First-principles data

| Crystal | Space group | Case | Method | Remark | Result |
|---|---|---|---|---|---|
| Li$_2$TaNbO$_6$ (lithium tantalum niobium oxide) | R3 | V$_{Li}$ (q = 0) (site 1 of 2), 40-atom cell | HSEsol | - | theoretical maximum gap around the Fermi energy 4.348 eV; theoretical highest occupied to lowest unoccupied eigenvalue gap 0.000 eV; net spin magnetic moment per cell 1 Bohr magnetons; largest local spin magnetic moment μ$_{spin}$ 0.180 Bohr magnetons |
| RbAuO | I4/mmm | (110) surface, 14.0 Å film | PBEsol | - | mean NN distance 2.278 Å; slab thickness between the outermost nuclei 11.36 Å; smallest interatomic separation 2.022 Å |
| selenium monosulfide | C2 | - | rSCAN | doubtful: it includes the strain energy of another functional's geometry | formation energy 0.06 eV atom⁻¹ |
| HfSiTe$_4$ | Cmc2$_1$ | (110) surface, 7.6 Å film | PBE | - | specific surface energy 0.52 J m⁻² |
| 1T-titanium diselenide | - | - | PBE | - | N(E) within ~0.2 eV of E$_F$ 0.311 states/eV per atom; mean Fermi velocity ⟨v$_F$⟩ 4.195 10⁵ m/s |
| intermetallic ZrTi$_2$FeNi$_2$ | P2$_1$/m | - | MACE-MPA-0 (machine-learned potential) | doubtful | formation energy -0.37 eV atom⁻¹ |
| GaAlAs2 | R3m | - | HSE06 | - | theoretical maximum gap around the Fermi energy 1.903 eV; theoretical highest occupied to lowest unoccupied eigenvalue gap 1.903 eV |
| SnGe5C6 | Cm | - | SCAN | - | theoretical bandgap 1.65 eV |
| rock-salt lead selenide | Fm$\bar{3}$m | (001) surface, 9.2 Å film | SCAN | - | VBM depth below vacuum 4.54 eV |
| ZrTi$_2$CN$_2$ | P3m1 | (11$\bar{2}$0) surface, 6.2 Å film | PBEsol | - | electron work function 3.38 eV |
| Sc6InAlC2 | P4/mmm | W substituting for Sc (site 3 of 3), 1 in 18 | PET-OMAD-S (machine-learned potential) | - | substitutional energy 1.62 eV |
| dicalcium nitride | - | (11$\bar{2}$0) surface slab, about 9 Å thick, with Ba for the outermost Ca | PBEsol | - | N(E) within ~0.2 eV of E$_F$ 0.354 states/eV per atom |
| InScZnO4 | R3m | Ge substituting for In, 1 in 4 | PET-OMat-S (machine-learned potential) | - | substitutional energy 1.36 eV |
| ordered Hf$_{0.5}$Zr$_{0.5}$O$_2$ | Cmmm | (100) surface, 6.9 Å film | rev-vdW-DF2 | doubtful: the cell isn't fully relaxed | VBM depth below vacuum 7.59 eV |
| CdCuSb | F-43m | - | PBE | doubtful: the k-mesh, or the interpolation on it, may be too coarse | N(E) within ~0.4 eV of E$_F$ 0.289 states/eV per atom |
| intermetallic RhCoPt$_2$ | C2/m | - | PBEsol | - | softest optical mode frequency at q = 0 (negative if unstable) 109.5 cm-1 |